Calculated properties

rev-vdW-DF2 predicts that the cobalt silver telluride CoAgTe₄ [P2/m, No. 10] (+1.5% biaxial strain in the (001) plane) has a lattice parameter along the a axis of 5.284 Å, a unit cell dimension b of 3.982 Å, a c lattice constant of 7.228 Å, a density ρ of 7.399 g/cc, a mean nearest-neighbour distance of 2.605 Å and a distance from cobalt to the closest atom in its first coordination shell of 2.542 Å. rVV10 gives CdSnTe2 [P4mm] an E_form of -0.06 eV/atom. DFT-PBE predicts that the cadmium zinc selenide Cd₅ZnSe₆ [C2/m, No. 12] has a volume per atom of 23.8 Å³ per atom. MACE-MPA-0 (machine-learned potential) predicts that Ag₅BiS₄Cl₂ [Amm2, No. 38] has an E_form of -0.21 eV/atom. SevenNet-0+D3(BJ) (machine-learned potential) predicts that the gallium scandium indium nitride Ga₆ScInN₈ [R-3m, No. 166] has a frequency of the lowest Γ-point optical mode (negative values denote imaginary frequencies) of 42.24 cm⁻¹. PET-MAD-S 1.6 (machine-learned potential) predicts that Pb₅C₃Ge₂ [P3m1, No. 156] (at 1.5 GPa) has a volume per atom of 23.0 Å³ per atom. DFT-PBEsol predicts that the tin tungsten oxide SnWO₅ [I4mm, No. 107] (remark: doubtful) has a m_e* of 1.09 m0. SevenNet-l3i5 (machine-learned potential) predicts that the scandium aluminum nitride Sc₂AlN₃ [P-3m1, No. 164] has an E_form of -1.65 eV/atom. MACE-MPA-0 (machine-learned potential) gives λ-Fe₂W (+2.4% shear strain between [0001] and [1-100]) an energy relative to the unstrained structure of 2.136 meV/atom and a shearing stress (τ) of 2.335 GPa. MACE-MPA-0 (machine-learned potential) gives Ba₂AlTaO₆ (barium aluminum tantalate) [Fm-3m, No. 225] (remark: without LO-TO splitting) a top zone-centre optical mode of 742 cm⁻¹. GW (G0W0 from PBE) predicts that Ga₂Al₂PAs₃ [P-4m2, No. 115] (+1% biaxial strain in the (001) plane, other dimensions held) has a calculated lowest direct bandgap of 1.822 eV. PBE+D3(BJ) gives W₄Se₇S [Cm, No. 8] (+1.5% shear strain between [001] and [010]) a direction-averaged hole mass m_h (harmonic mean) of 0.809 m0, an energy relative to the unstrained structure of 1.154 meV/atom and a shearing stress (τ) of 1.260 GPa.